Simulation summary

formula & symmetry & case & method & remark & result \\
\hline
hexagonal silicon carbide & P6$_{3}$mc & V replacing Si at the C-core Frank partial of vacancy type, 4H, 1/4[0001] Burgers vector, ⟨11-20⟩ line, (0001) fault, lowest core configuration found, one defect per 12.3 Å of dislocation line & HSE06 on r2SCAN geometries & the same calculation in r2SCAN missed its lab check in Si & segregation energy to the dislocation for charge state 0, sign chosen so that positive means attraction 1.73 eV; segregation energy to the dislocation for charge state +1, sign chosen so that positive means attraction 1.51 eV; segregation energy to the dislocation for charge state -1, sign chosen so that positive means attraction 2.05 eV \\
cubic silicon & Fd-3m & Bi_Si at the perfect screw dislocation, Burgers vector 1/2⟨110⟩, line along ⟨110⟩, core structure: glide set, reconstructed with a double period, one defect per 15.4 Å of line & HSE06 on r2SCAN geometries & the same calculation in r2SCAN missed its lab check & binding energy to the dislocation (positive = attractive) at a Fermi level 0.22 eV above the VBM 0.39 eV; binding energy to the dislocation (positive = attractive) at a Fermi level 0.95 eV above the VBM 0.57 eV \\